DFT results

substrate-free HfO2 film 5 cation layers thick, cut parallel to the (101) plane of the tetragonal P42/nmc crystal, indexed on a 3.6 × 3.6 × 5.2 Å cell, with 2 × (O replaced by NH) on each face per 45 Å² cell; r²SCAN+rVV10 (remark: not checked against measurements; it may have no barrier to the lower form; only metastable); mean cation Bader charge Q_B in cation layer 1 from the surface, averaged over the upper and lower faces: 2.62 e; mean cation Bader charge Q_B in cation layer 2 from the surface, averaged over the upper and lower faces: 2.68 e; mean cation Bader charge Q_B in cation layer 3 from the surface, averaged over the upper and lower faces: 2.68 e
slab model of the antipolar orthorhombic Pbca Hf0.5Zr0.5O2 (001) surface (free-standing, 8 cation layers), indexed on a 10.0 × 5.2 × 5.1 Å cell, Hf and Zr in alternate planes, bare; r²SCAN+rVV10 (remark: not checked against measurements); mean cation Bader charge Q_B in cation layer 1 from the surface, averaged over the upper and lower faces: 2.58 e; mean cation Bader charge Q_B in cation layer 2 from the surface, averaged over the upper and lower faces: 2.66 e; mean cation Bader charge Q_B in cation layer 3 from the surface, averaged over the upper and lower faces: 2.67 e; mean cation Bader charge Q_B in cation layer 4 from the surface, averaged over the upper and lower faces: 2.67 e